Simulation summary

Crystal	Functional	Remark	vL [km/s]	Transverse speed of sound [km/s]
glassy silicon boron calcium oxynitride (B/(Si+B+Ca) = 0.27, Ca/(Si+B+Ca) = 0.11, N/(N+O) = 0.19)	r²SCAN+rVV10	a learned potential made the glass	6.01	3.44
glassy silicon boron oxynitride (B/(Si+B) = 0.44, N/(N+O) = 0.22)	r²SCAN+rVV10	a learned potential made the glass	6.12	3.46
glassy silicon boron oxynitride (B/(Si+B) = 0.25, N/(N+O) = 0.47)	r²SCAN+rVV10	a learned potential made the glass	7.77	4.50
glassy silicon boron oxynitride (B/(Si+B) = 0.16, N/(N+O) = 0.74)	r²SCAN+rVV10	a learned potential made the glass	9.07	5.20
glassy Si₀.₇₁Zr₀.₂B₀.₀₉O₁.₉₆	r²SCAN+rVV10	a learned potential made the glass	5.03	3.00
glassy silicon boron oxynitride (B/(Si+B) = 0.18, N/(N+O) = 0.31)	r²SCAN+rVV10	a learned potential made the glass	7.09	4.20
glassy aluminum boron oxynitride (B/(Al+B) = 0.48, N/(N+O) = 0.49)	r²SCAN+rVV10	a learned potential made the glass	8.23	4.51
glassy Si₀.₆₄B₀.₂₆La₀.₁O₁.₈₂	r²SCAN+rVV10	a learned potential made the glass	4.58	2.76
amorphous Nb63Ta37 oxide	r²SCAN+rVV10	a learned potential made the glass	3.92	2.18
glassy silicon magnesium boron oxynitride (Mg/(Si+Mg+B) = 0.23, B/(Si+Mg+B) = 0.16, N/(N+O) = 0.47)	r²SCAN+rVV10	a learned potential made the glass	7.90	4.44
glassy Nb₀.₉₂La₀.₀₈O₂.₄₂	r²SCAN+rVV10	a learned potential made the glass	4.41	2.48
amorphous Al48La23B16Si13 oxynitride with 31% N	r²SCAN+rVV10	a learned potential made the glass	6.17	3.36
glassy boron aluminum oxynitride (Al/(B+Al) = 0.37, N/(N+O) = 0.24)	r²SCAN+rVV10	a learned potential made the glass	7.31	3.98
glassy barium aluminum silicon boron oxynitride (Al/(Ba+Al+Si+B) = 0.33, Si/(Ba+Al+Si+B) = 0.18, B/(Ba+Al+Si+B) = 0.1, N/(N+O) = 0.34)	r²SCAN+rVV10	a learned potential made the glass	4.70	2.46
glassy silicon boron oxynitride (B/(Si+B) = 0.34, N/(N+O) = 0.39)	r²SCAN+rVV10	a learned potential made the glass; the cells have voids	7.31	4.21
glassy silicon calcium boron yttrium oxynitride (Ca/(Si+Ca+B+Y) = 0.23, B/(Si+Ca+B+Y) = 0.16, Y/(Si+Ca+B+Y) = 0.08, N/(N+O) = 0.39)	r²SCAN+rVV10	a learned potential made the glass	6.50	3.50